[MACE-MPA-0 (machine-learned potential)] Y5Ag (P4/mmm), (110) surface, 5.0 Å film: E_surf = 0.86 J/m²
[PET-OMat-S (machine-learned potential)] (100) CuZrGeAs surface (P4/nmm, no. 129), film thickness 3.7 Å: E_surf = 1.21 J/m²
[r2SCAN] (010) NiCrP surface (Pnma, no. 62), film thickness 7.0 Å (remark: not the ground state): E_surf = 1.87 J/m²
[LDA] (100) GaB2As2Sb surface (Imm2, no. 44), film thickness 7.1 Å (remark: doubtful: it includes the strain energy of another functional's geometry): E_surf = 0.88 J/m²
[HSE06] (11-20) HfBaAs2 surface (R-3m, no. 166), film thickness 10.0 Å (remark: doubtful: it includes the strain energy of another functional's geometry): E_surf = 0.83 J/m²
[r2SCAN] Ba3LaO4 (C2/m), (010) surface, 9.4 Å film: E_surf = 0.85 J/m²
[PBEsol] (110) MgSrBa2 surface (P4/mmm, no. 123), film thickness 15.3 Å: E_surf = 0.41 J/m²
[HISS] (11-20) AgLaSeTe surface (R-3m, no. 166), film thickness 7.1 Å (remark: doubtful: it includes the strain energy of another functional's geometry): E_surf = 0.47 J/m²
[PET-MAD-S 1.6 (machine-learned potential)] (010) Pd2AsTe surface (P2_1/c, no. 14), film thickness 6.4 Å: E_surf = 0.56 J/m²
[r²SCAN+rVV10] (010) NbAlO4 surface (C2/c, no. 15), film thickness 10.1 Å: E_surf = 1.96 J/m²
[PBEsol] Mg2YGa4 (C2/c), (001) surface, 14.4 Å film: E_surf = 1.00 J/m²
[r2SCAN] (11-20) SnHgSe surface (P3m1, no. 156), film thickness 6.2 Å: E_surf = 0.18 J/m²
[PET-OMAD-S (machine-learned potential)] Sc2PtPdGa4 (Amm2), (010) surface, 6.3 Å film: E_surf = 1.50 J/m²
[rigid-ion Morse (force field)] geikielite (TiMgO3) (R-3, no. 148), (10-11) face, film thickness 8.3 Å: E_surf = 1.78 J/m²
[r²SCAN+D3(BJ)-ATM] (001) SnPd5Mg6 surface (Immm, no. 71), film thickness 13.3 Å: E_surf = 1.39 J/m²
[HSE06] (100) AgMg2BaSi surface (I4mm, no. 107), film thickness 9.1 Å (remark: doubtful: it includes the strain energy of another functional's geometry): E_surf = 0.80 J/m²
[MEAM (force field)] (10-10) PdCo4 surface (P-3m1, no. 164), film thickness 8.8 Å: E_surf = 1.93 J/m²
[r2SCAN] (11-20) Ga2In3PSb4 surface (R3m, no. 160), film thickness 4.4 Å: E_surf = 0.32 J/m²
[SG4] (100) Ni2SrSi surface (Pmmn, no. 59), film thickness 6.0 Å (remark: doubtful: it includes the strain energy of another functional's geometry): E_surf = 1.47 J/m²
[PET-OMat-S (machine-learned potential)] HfTiN2 (C2/m), (100) surface, 13.9 Å film: E_surf = 2.39 J/m²
[optB88-vdW] (010) Al3Ag surface (Pmmn, no. 59), film thickness 6.0 Å (remark: doubtful: it includes the strain energy of another functional's geometry): E_surf = 1.06 J/m²
[r²SCAN+SOC] (11-20) BiSc2S surface (R-3m, no. 166), film thickness 3.8 Å: E_surf = 0.75 J/m²
[r²SCAN+SOC] (11-20) ZnCdMg2Te4 surface (R3m, no. 160), film thickness 4.5 Å (remark: doubtful: it includes the strain energy of another functional's geometry): E_surf = 0.27 J/m²
[MACE-MPA-0 (machine-learned potential)] (311) fcc Pt surface, film thickness 5.9 Å: E_surf = 1.97 J/m²; vs measured: Pt (Fm-3m): mean surface energy = 2.28 J/m² (at the melting point)
[PBEsol] Cs2CuBrCl6 (I4/mmm), (100) surface, 15.0 Å film: E_surf = 0.11 J/m²
[r2SCAN] (010) Hg3Cd2S3Se2 surface (Imm2, no. 44), film thickness 4.2 Å: E_surf = 0.23 J/m²
[r2SCAN] (311) L12 Cu3Pt surface, film thickness 4.4 Å: E_surf = 1.93 J/m²
[PBEsol] (11-20) PdIrRu surface (P3m1, no. 156), film thickness 5.4 Å: E_surf = 2.94 J/m²
[PET-MAD-S 1.6 (machine-learned potential)] (001) Ru2GeSi surface (P2_1, no. 4), film thickness 14.3 Å: E_surf = 2.34 J/m²
[r2SCAN] Nb4Pt (C2/m), (100) surface, 13.2 Å film: E_surf = 3.23 J/m²
[HSE06] (010) AlGa2PAs2 surface (Imm2, no. 44), film thickness 17.8 Å: E_surf = 0.66 J/m²
[LDA] (010) Al3GaN2P2 surface (Cm, no. 8), film thickness 6.9 Å (remark: doubtful: it includes the strain energy of another functional's geometry): E_surf = 0.65 J/m²